{"compound": "(110)-oriented Hf3Cu surface", "space_group": "P4/mmm", "system": "d_slab = 8.8 Å", "method": "PET-OMat-S (machine-learned potential)", "surface energy σ [J m⁻²]": 1.64}
{"compound": "α-GeTe", "space_group": "R3m", "system": "Cr substituting for Ge, 6.25% Cr", "method": "GGA-PBEsol", "total spin magnetic moment of the cell [Bohr magnetons]": 4, "maximum site-projected spin moment [Bohr magnetons]": 3.657}
{"compound": "ZnBi2F8", "space_group": "C2/m", "system": "oxygen on the fluorine site (OF) (next to 1 Bi and 1 Zn), 1/32 substitution", "method": "r²SCAN", "remark": "doubtful", "computed width of the largest electronic gap close to E_F [eV]": 2.987}
{"compound": "(100)-oriented HfPdNi surface", "space_group": "I4mm", "system": "d_slab = 8.2 Å", "method": "GGA-PBEsol", "computed energy gap [eV]": 0.00}
{"compound": "(010)-oriented Sc3FeC4 surface", "space_group": "Immm", "system": "d_slab = 10.8 Å", "method": "PET-OMat-S (machine-learned potential)", "surface energy σ [J m⁻²]": 2.10}
{"compound": "Ti3Ru3IrPt2Sn3", "space_group": "Imm2", "method": "DFT-LDA", "remark": "doubtful: it includes the strain energy of another functional's geometry", "mixing energy relative to TiRuIrSn and TiRuPtSn in the I-4m2 structure [meV atom⁻¹]": -3.438}
{"compound": "(010)-oriented CuGe2As3 surface", "space_group": "Cc", "system": "d_slab = 11.9 Å", "method": "GGA-PBEsol", "surface energy σ [J m⁻²]": 0.73}
{"compound": "HfPt9Sn2", "space_group": "P4/mmm", "system": "gold on the platinum site (AuPt) (site 3 of 4), 1/36 substitution", "method": "r²SCAN", "lattice parameter a [angstrom]": 4.022, "lattice constant c [angstrom]": 12.09, "average distance from the impurity site to the 12 nearest atoms [angstrom]": 2.876, "ΔV/V (per-atom volumes) [%]": 0.353}